DFT results

rev-vdW-DF2//r²SCAN+rVV10 run on F-covered α-cristobalite SiO2(101), 4.9 F per nm², ligand transfer F* + Si(CH3)4 → CH3* + SiF(CH3)3, which hands CH3 to a top Si atom (originally bonded to 3 O and 1 F), 1.63 nm² cell (remark: r2SCAN+rVV10 missed its lab check on barriers) finished: ΔE‡ relative to the adsorbed state = 2.45 eV, ΔE_TS (relative to the separated reactants) = 2.16 eV, E_a,rev (from the adsorbed products) = 2.77 eV, maximum energy climb along the path through desorption, from any state to a later one = 2.45 eV
r²SCAN+rVV10 run on clean Si(001)-(2×1) under +1.5% biaxial strain, reaction GeH4(g) → GeH3* + H* (dissociative adsorption) at the two atoms of one dimer (bare Si and bare Si), 2.44 nm² cell (remark: this method missed its lab check on barriers) finished: transition-state energy relative to the adsorbed state = 0.31 eV, energy of the transition state above the separated reactants = -0.17 eV, reverse activation energy = 2.23 eV, overall energy barrier (largest rise from any state to a later one) = 0.31 eV